At the DD-r2SCAN level, a vacant carbon site in 3C-SiC (ground-state configuration in each charge state) (remark: not checked against measurements) shows a trace of the relaxation volume tensor for q = +1, E<sub>F</sub> at the VBM of -1.2 Å3, a defect relaxation volume in charge state +1 at E<sub>F</sub> = E<sub>CBM</sub> of -1.5 Å3, a lowest (most negative or least positive) strain derivative of the formation energy among defect orientations, (001) biaxial tension, charge state +1, Fermi level at the valence band maximum of -37 meV/%, a max. slope of formation energy vs. (001) biaxial tensile strain across orientational variants of the defect, q = +1, E<sub>F</sub> = VBM of 146 meV/%, a strain derivative of the defect formation energy for uniaxial stress along [110] (tensile strain positive), charge state +1, E<sub>F</sub> at the VBM, minimum over defect orientations of -20 meV/% and a strain coefficient of the formation energy (tension positive) for uniaxial loading along [110] with free lateral relaxation, most positive over orientations, charge +1, Fermi level at E<sub>V</sub> of 77 meV/%.
At the HSE06 on r2SCAN+rVV10 geometries level, the polar Pca2₁ phase of HfO<sub>2</sub> with 6.25 cat.% Y and compensating vacancies on 1.56% of O sites (mechanically free, single SQS configuration Hf<sub>30</sub>Y<sub>2</sub>O<sub>63</sub>, uniform polarization flip, spacer layers turn polar and polar layers turn into spacers) (remark: not checked against measurements; may be too low, as this method's own top may lie elsewhere; another path to the same state is lower) shows an energy barrier for polarization reversal of 53.5 meV per formula unit.
According to r2SCAN, an O atom (bonded to 1 In, 1 Ga and 1 Zn; 2.92 Å from the defect) at interstitial H (charge -1; as a hydroxyl; nearest metals Zn at 2.3 Å, Ga at 2.3 Å, Ga at 2.5 Å, Ga at 2.6 Å and Zn at 2.9 Å) in InGaZnO<sub>4</sub> in the amorphous state (remark: such values missed their lab check; a learned potential made the glass; it may ionize in a larger cell; metals trap two of the electrons, and in HSE06 such forms are almost never as stable as charge +1) has a ¹⁷O quadrupole coupling constant (C_Q) of 4.45 MHz and an electric field gradient asymmetry parameter of 0.38.
At the r2SCAN+rVV10 level, a short-circuited Mo(110)/Hf<sub>0.5</sub>Zr<sub>0.5</sub>O<sub>2</sub>(001)/Mo(110) capacitor with a monoclinic (P21/c) film (8 cation planes thick, ordered alloy, clamped to the polar phase's lattice, twofold axis a along the polar phase's long axis, bcc Mo strained to fit the film, abrupt single-domain model, at the wider of its two interfaces) (remark: not checked against measurements) shows a N<sub>contacts</sub>/A for Zr(film)–Mo(electrode) of 13.9 per nm², a shortest Zr(film)–Mo(electrode) distance of 3.01 angstrom and a mean contact distance between the film's zirconium and the electrode's molybdenum atoms of 3.47 angstrom.